First-principles data

## HfZrO4 in Pc, F on O's site next to interstitial H, polar orthorhombic phase, Hf and Zr in alternate (001) planes, charge +1, spin 1/2, on the O site with 1 Hf and 2 Zr at a mean 2.11 Å, about C1 symmetry, nucleus: Zr with 7 O at 2.07 to 2.21 Å, 3.34 Å from the atom with the most spin
r2SCAN on HSE06 geometries results
remark: hardly checked against measurements for such a metal; this charge is never the stable one; the orbital term is left out, and may be large; the isotropic part lacks core polarization; in a test radical the isotropic part was over 25% off the all-electron value
axial ⁹¹Zr hyperfine coupling b (A∥ = a + 2b): -2.87 MHz

## beta-Ga2O3 in C2/m, vacancy of O next to a vacancy of O, on the O site with 3 Ga neighbours at a mean 1.87 Å and the O site with 3 Ga neighbours at a mean 1.87 Å, net spin 1 μB at charge +1 and 0 μB at charge 0, in a metastable form at charge +1
HISS results
remark: one charge is never the lowest (negative U); the host also self-traps holes; such barriers missed their lab check, and real ones can be far lower
Marcus capture barrier (hole capture at charge 0): 0.21 eV

## amorphous In-Zn oxide (In:Zn = 1:5), Zn atom (bonded to 4 O; 3.02 Å from the defect) at an O vacancy (charge 0; the missing O was bonded to 4 Zn; nearest metals Zn at 1.7 Å, Zn at 1.9 Å, Zn at 2.1 Å, Zn at 2.8 Å and Zn at 2.9 Å)
r2SCAN meta-GGA results
remark: such values missed their lab check; a learned potential made the glass; it may ionize in a larger cell
quadrupole coupling C_Q of ⁶⁷Zn: 12.2 MHz
field-gradient asymmetry η: 0.71

## low-density a-InGaZnO4 (ρ = 5.53 g/cm³), Zn atom (neighbours O at 1.96, 1.96, 1.96, 2.06 and 2.50 Å; nearest metal Ga at 2.95 Å), defect-free, melt-quenched sample 8
r2SCAN ΔSCF results
remark: not checked against measurements; a learned potential made the glass
core-level Zn 2p binding-energy shift (relative to its element's mean in the defect-free film): -0.33 eV